Calculated properties

When Rh at an interstitial site in alpha-Al2O3 [R-3c] (charge 0, spin 1/2, about C1 symmetry, nucleus: Al with 6 O at 1.85 to 1.97 Å, 3.99 Å from the atom with the most spin) is calculated with HSE06, the ²⁷Al nuclear quadrupole coupling constant (NQCC) is 1.81 MHz, the asymmetry of the EFG tensor is 0.82, the atomic spin population (Voronoi partitioning) is 0.005 electrons, the spin-up minus spin-down s occupation in the atom's PAW sphere is 0.002 electrons, the net p-electron spin within the atom's projector augmented-wave sphere is 0.002 electrons and the d-projected spin magnetization within the atom's PAW sphere is 0.001 electrons.
When Si on Al's site next to a vacancy of N in wurtzite AlN [P63mc] (charge -3, spin 1/2, about Cs symmetry, nucleus: Al with 4 N at 1.83 to 2.03 Å, 2.77 Å from the atom with the most spin) is calculated with HSE06 (remark: the sign means little, as η is near 1), the ²⁷Al nuclear quadrupole coupling constant (NQCC) is 9.29 MHz and the asymmetry of the EFG tensor is 0.98.